Simulation summary

ZnTeMoO6 [#18], nanosheet, 1-layer-thick film by r²SCAN+D3(BJ) → E_form -1.64 eV/atom
RhCo4Al5 [#123] by DFT (r2SCAN) → E_form -0.66 eV/atom
LaTaO4 [#88] by hybrid DFT (HSE06) (remark: doubtful: it includes the strain energy of another functional's geometry) → E_form -3.39 eV/atom
SnGeTe2S2 [#5] by PET-MAD-S 1.6+D3(BJ) (machine-learned potential) → E_form -0.28 eV/atom
Cr4Ni [#69] by PET-OMat-S (machine-learned potential) → E_form 0.05 eV/atom
ZrNbN [#129] by vdW-DF3-opt1 (remark: doubtful: it includes the strain energy of another functional's geometry) → E_form -1.31 eV/atom
AuCu3 [#47] by PET-OMat-S (machine-learned potential) → E_form -0.03 eV/atom [experiment: AuCu3 (phase not stated): formation enthalpy -6.84 kcal/mol, or -0.0742 eV/atom (298.15 K)]
MoRu6 [#12] by hybrid DFT (HSE06) (remark: doubtful: it includes the strain energy of another functional's geometry) → E_form 0.11 eV/atom